Computed values

Janus monolayer Pb₂STe of SnS type with Pb–S in the top sublayer and Pb–Te in the bottom sublayer, relaxed from a polar initial structure by HSE06 on r²SCAN+rVV10 geometries (remark: not checked against measurements; another form is lower than the polar one) -> 2D in-plane polarisation 179 pC/m, change in electrostatic potential from the vacuum below to the vacuum above 0.265 V, cation effective charge over the full polar displacement 4.0 e
2D SnSiSe₂ (SnS prototype), top Si+Se, bottom Sn+Se, relaxed from a polar initial structure by r2SCAN meta-GGA (remark: not checked against measurements; the polarization's branch is taken from another method; another form is lower than the polar one) -> 2D in-plane polarisation 509 pC/m, cation effective charge over the full polar displacement 4.2 e